isolated Ir(ads) at step B (triangular microfacet) of Ag(111) / r2SCAN+rVV10 (remark: the adatom is metastable, as it's lower once it enters or rearranges the surface; functionals disagree on its spin) / step attachment energy at the ascending step edge, relative to the terrace (negative if bound to the step) -1.067 eV
reaction SiH3CH3* → CH3* + SiH3* on Si-terminated CoSi2(111) precovered with 0.7 iPr-dad per nm², 1.49 nm² cell, iPr-dad: 1,4-diisopropyl-1,4-diazabutadiene / optB88-vdW//rev-vdW-DF2 (remark: the same calculation in rev-vdW-DF2 missed its lab check on clean surfaces' barriers) / forward barrier E$_a$,fwd, referenced to the adsorbed reactant 2.02 eV / E$_{TS}$ − E(separately adsorbed products) 2.64 eV / apparent activation energy relative to the gas-phase reactant 1.56 eV
aqueous [Zr(H$_3$SiO$_4$)$_2$(H$_2$O)$_6$]²⁺ ion, dodecahedral, singlet, ligand bound by 2 O, protonated at O ×6; ligand, in any protonation state: silicate / B3LYP-D4/C-PCM with no outer waters / d(O–H) of the most positively charged hydrogen 0.970 angstrom / ZPE 648.5 kJ mol⁻¹ / coordination number of zirconium 8
RhAl (space group Pm-3m), point defect I$_{i}$, most stable site, I next to 2 Al and 4 Rh, host Al displaced off the lattice sites / r2SCAN / I Bader charge -0.53 e / volume of the I atom's Bader basin 19.6 Å3